Crystal  Space group  System  Theory  Remark  Result
freestanding monolayer h-BN with O substituted at the N site  -  -  rev-vdW-DF2  such values missed their lab check  (+/0) defect level above the top of the valence band 3.11 eV; vacuum-referenced (+1/0) charge transition level -2.86 eV
ZnInGaO4  R3m  interstitial Si  hybrid DFT (HSE06)  a lower state may be missing; the guest may have taken a host atom's site; a less sure level; the host's gap may be too narrow; this method missed its lab check  (3+/2+) defect level above the top of the valence band 2.91 eV; (3+/2+) defect level below the bottom of the conduction band 0.13 eV
zincblende indium phosphide  F-43m, no. 216  Hᵢ, net spin 1 μB at charge 0 and 0 μB at charge -1, in a metastable form at charge 0  DFT (r2SCAN)  one charge is never the lowest (negative U); this method missed its lab check  (0/-) defect level above the top of the valence band 0.32 eV; (0/-) defect level below the bottom of the conduction band 0.71 eV
monoclinic hafnium oxide  P2₁/c, no. 14  N_O, on the O site with 3 Hf neighbours at a mean 2.08 Å, net spin 0 μB at charge +1 and 1 μB at charge 0  hybrid DFT (HSE06)  one charge is never the lowest (negative U)  (+/0) defect level above the top of the valence band 1.77 eV; (+/0) defect level below the bottom of the conduction band 3.95 eV
GaAl₇N₈  Cm, no. 8  Mo_Al, an ordered alloy, on the 4b site with 4 N neighbours at a mean 1.89 Å  DD-RSH-CAM  less sure for a partly filled d or f shell  (3+/2+) defect level above the top of the valence band 1.37 eV; (3+/2+) defect level below the bottom of the conduction band 4.62 eV; (2+/+) defect level above the top of the valence band 1.95 eV; (2+/+) defect level below the bottom of the conduction band 4.03 eV; (+/0) defect level above the top of the valence band 4.18 eV; (+/0) defect level below the bottom of the conduction band 1.81 eV
zincblende aluminum arsenide  -  Znᵢ  DD-RSH-CAM  a lower state may be missing; a charge may not be stable; this method missed its lab check  (2+/+) defect level above the top of the valence band 1.44 eV; (2+/+) defect level below the bottom of the conduction band 0.79 eV; (+/0) defect level above the top of the valence band 1.48 eV; (+/0) defect level below the bottom of the conduction band 0.75 eV
3C-SiC  F-43m  In on C's site  G₀W₀@r²SCAN + r²SCAN relaxation energies  a charge may not be stable; not converged with the cell's size; not checked against measurements  (0/-) defect level above the top of the valence band 2.28 eV
Se substituting for Ga in free-standing monolayer GaSe  -  -  hybrid DFT (HSE06)  such values missed their lab check  (+/0) defect level above the top of the valence band 0.48 eV; (+/0) defect level below the bottom of the conduction band 2.37 eV; vacuum-referenced (+1/0) charge transition level -5.83 eV; (0/-) defect level above the top of the valence band 1.15 eV; (0/-) defect level below the bottom of the conduction band 1.69 eV; vacuum-referenced (0/-1) charge transition level -5.16 eV
molybdenite (molybdenum disulfide)  P6₃/mmc, no. 194  Ga_Mo  hybrid DFT (HSE06)  a lower state may be missing; not checked against measurements  (-/2-) defect level above the top of the valence band 0.92 eV; (-/2-) defect level below the bottom of the conduction band 0.53 eV
2H-WSe2  P63/mmc  Hf on W's site  r²SCAN+rVV10 with HSE06 band edges  spin-orbit coupling matters here, and is left out; less sure for a partly filled d or f shell  (-/2-) defect level above the top of the valence band 0.78 eV; (-/2-) defect level below the bottom of the conduction band 0.73 eV
2H-WS2  P63/mmc  Ba on W's site  DD-RSH-CAM  not converged with the cell's size  (0/-) defect level above the top of the valence band 0.39 eV; (0/-) defect level below the bottom of the conduction band 1.23 eV; (-/2-) defect level above the top of the valence band 1.20 eV; (-/2-) defect level below the bottom of the conduction band 0.41 eV
rutile MgF2  P42/mnm  H on F's site  DD-RSH-CAM  the host's gap may be too wide  (2+/0) defect level above the top of the valence band 7.54 eV; (2+/0) defect level below the bottom of the conduction band 6.66 eV
alpha-alumina  -  Feᵢ  r²SCAN with HSE06 band edges  a lower state may be missing; less sure for a partly filled d or f shell; the host's gap may be too narrow  (2+/+) defect level above the top of the valence band 4.96 eV; (2+/+) defect level below the bottom of the conduction band 3.15 eV; (+/0) defect level above the top of the valence band 6.53 eV; (+/0) defect level below the bottom of the conduction band 1.58 eV; (0/2-) defect level above the top of the valence band 7.65 eV; (0/2-) defect level below the bottom of the conduction band 0.46 eV
rhombohedral yttrium oxyfluoride  R-3m, no. 166  Ru_Y  G₀W₀@r²SCAN + r²SCAN relaxation energies  less sure for a partly filled d or f shell; the host's gap may be too narrow; not converged with the cell's size; not checked against measurements  (2+/+) defect level above the top of the valence band 2.43 eV; (2-/3-) defect level above the top of the valence band 5.87 eV
rutile tin dioxide  P4₂/mnm, no. 136  Ti_Sn  hybrid DFT (HSE06)  less sure for a partly filled d or f shell; a charge may not be stable; the carriers may be the host's own; the host's gap may be too narrow; this method missed its lab check  (2+/0) defect level above the top of the valence band 0.21 eV; (2+/0) defect level below the bottom of the conduction band 2.65 eV
Al₇BN₈  Cm, no. 8  Zr_Al, an ordered alloy, on the 4b site with 4 N neighbours at a mean 1.90 Å  DD-RSH-CAM  less sure for a partly filled d or f shell; this method missed its lab check  (+/0) defect level above the top of the valence band 4.24 eV; (+/0) defect level below the bottom of the conduction band 1.67 eV; (0/-) defect level above the top of the valence band 4.71 eV; (0/-) defect level below the bottom of the conduction band 1.21 eV